α-cristobalite SiO2(101) with 4.9 single silanols per nm², reaction O-H* + Sb(NMe2)3 → O-Sb(NMe2)2* + HNMe2 (first ligand exchange), 1.63 nm² cell / rev-vdW-DF2//r2SCAN+rVV10 (remark: not checked against measurements) / energy of adsorption before reaction, with negative values for bound states -0.97 eV / reaction energy from separated reactants to separated products -1.10 eV / pre-desorption reaction energy, from separated reactants to adsorbed products -1.07 eV / energy needed to release the adsorbed product into the gas phase -0.03 eV
β-Si3N4(0001) with NH2 at 6.0 × 10¹⁴ cm⁻² and NH at 6.0 × 10¹⁴ cm⁻², reaction N-SiH2(NEt2)* + N2H4 → N-SiH2(NHNH2)* + HNEt2 (co-reactant's ligand exchange; following N-H* + SiH2(NEt2)2 → N-SiH2(NEt2)* + HNEt2; the grafted Si is bonded to one NH of the surface), lateral cell size 1.50 nm² / RPBE//r2SCAN+rVV10 (remark: not checked against measurements) / energy change on reactant adsorption (adsorbed minus separated) 0.14 eV / reaction energy from separated reactants to separated products -0.32 eV / pre-desorption reaction energy E_rxn (vs. separated reactants) 0.01 eV / energy change on desorption of the product molecule (adsorbed → gas) -0.33 eV
H-covered Si(110) with one adatom bound to each topmost Si, etch step (*Si)(*SiH)2SiH + NF2(g) → (*Si)(*SiH)2Si• + NHF2(g) (NF2• taking H), 1.25 nm² slab model / HSE06-D3(BJ)//r2SCAN+rVV10 (remark: not checked against measurements) / energy change on adsorption of the intact reactant (negative if bound) -0.09 eV / reaction energy from separated reactants to separated products 0.13 eV / energy change on forming the adsorbed products from the separated reactants -0.09 eV / energy required to desorb the volatile reaction product 0.22 eV
clean Ge(001)-2×1, reaction GeH3Cl(g) → GeH3* + Cl* (dissociative adsorption; the two halves go to facing atoms of two dimer rows) at whichever two nearby dimer atoms give the lowest path (bare Ge and bare Ge), 2.56 nm² cell / HSE06-D3(BJ)//r2SCAN+rVV10 (remark: not checked against measurements) / energy of adsorption before reaction, with negative values for bound states -0.67 eV / ΔE_rxn from the separated reactants to the product -1.63 eV / reaction energy for the lowest-energy site found, from separated reactants to product -1.99 eV
otherwise clean (10-10)-oriented GaN surface, reaction SiH2Cl2(g) + NH2* → NH(SiH2Cl)* + HCl(g) (exchange with a surface group; the two bonds swap partners) at a surface Ga atom, next to an H-covered N atom, in-plane cell area 1.32 nm² / ωB97M-V//r2SCAN+rVV10 (remark: not checked against measurements) / energy of adsorption before reaction, with negative values for bound states -1.14 eV / reaction energy from separated reactants to separated products -0.50 eV / pre-desorption reaction energy, from separated reactants to adsorbed products -0.75 eV / energy needed to release the adsorbed product into the gas phase 0.26 eV
hydroxylated α-Al2O3(0001) surface bearing 15.3 bridging OH per nm², reaction O-Zr(NMe2)3* + H2O → O-Zr(NMe2)2(OH)* + HNMe2 (co-reactant's ligand exchange; following O-H* + Zr(NMe2)4 → O-Zr(NMe2)3* + HNMe2; the grafted Zr is bonded to one O and two OH of the surface), lateral cell size 1.37 nm² / rev-vdW-DF2//r2SCAN+rVV10 (remark: not checked against measurements) / energy change on reactant adsorption (adsorbed minus separated) -0.67 eV / reaction energy from separated reactants to separated products -0.47 eV / overall reaction energy at the most favourable site found (isolated reactants → isolated products) -0.79 eV / pre-desorption reaction energy E_rxn (vs. separated reactants) -0.73 eV / energy change on desorption of the product molecule (adsorbed → gas) 0.27 eV
fluorinated monoclinic ZrO2(-111), with 18.0 F per nm², ligand transfer F* + NbCl5 → Cl* + NbFCl4, which hands Cl to a top Zr atom (originally bonded to 5 F and 3 O), 1.33 nm² cell / HSE06-D3(BJ)//r2SCAN+rVV10 (remark: not checked against measurements; the starting site has a lower form; the surface is metastable, as it has a lower form) / energy of adsorption before the reaction step (negative if bound) -0.94 eV / energy of the adsorbed product state with respect to the separated reactants -0.49 eV / ΔE (separated reactants → separated products, most stable surface structure found) 0.14 eV
otherwise H-terminated diamond (110) surface, reaction C2H4(g) → C2H4* (addition to dangling bonds; one C atom bonds to the bare site) at a bare C atom, next to an H-covered C atom, in-plane cell area 1.07 nm² / RPBE//r2SCAN+rVV10 (remark: not checked against measurements) / energy of adsorption before reaction, with negative values for bound states 0.14 eV / ΔE_rxn from the separated reactants to the product 0.87 eV